Simulation summary

LAK on r2SCAN geometries gives a Zn atom (bonded to 4 O; 3.99 Å from the defect) at an O vacancy holding one H (charge +1; as H on metal; the missing O was bonded to 3 In and 1 Zn; nearest metals Zn at 2.1 Å, In at 2.1 Å, In at 2.6 Å, In at 2.8 Å and Ga at 3.0 Å) in amorphous InGaZnO4 (remark: such values missed their lab check; a learned potential made the glass; the structure isn't a minimum in HSE06; the sign means little, as η is near 1) a ⁶⁷Zn C_Q of -26.0 MHz.